Calculated properties

| Compound | Space group | Functional | Result |
|---|---|---|---|
| CdF8GeNa2 | Cmmm | r2SCAN meta-GGA | number of electrons in occupied 2p states per F atom 5.7; occupied F 2p band center relative to the valence band maximum -2.29 eV |
| BaLaMnO4 | Pnma | r2SCAN+U | bulk modulus K 126 GPa |
| CuGaLa2 | P4/mmm | r2SCAN meta-GGA | Cu NQCC (absolute value) 1.26 MHz; highest nuclear quadrupole resonance frequency of copper 0.629 MHz; zz component of the Ga electric-field-gradient tensor in its principal axis system -4.75 ×10²¹ V/m²; (V_xx − V_yy)/V_zz at the Ga site 0.00; Ga NQCC (absolute value) 19.7 MHz; highest nuclear quadrupole resonance frequency of gallium 9.83 MHz |
| In2PdZr6 | P-62m | r2SCAN meta-GGA | V/N 22.2 Å3/atom |